Simulation summary

According to PBE+U, Rb3Co2ZnF9 (rubidium cobalt zinc fluoride) [Cm, No. 8] has a largest local spin magnetic moment μ_spin of 2.780 Bohr magnetons.